Compound & Space group & Case & Method & Remark & Result \\
\hline
Rh$_{2}$Ge(100) surface & Pnma & 10.8 Å film & SOGGA & doubtful: it includes the strain energy of another functional's geometry & surface energy σ 2.2 J m-2 \\
TiIn3 & I4/mmm & neutral C interstitial, 36-atom cell & r2SCAN+SOC & - & N(E) within ~0.4 eV of E$_{F}$ 0.435 states/eV per atom \\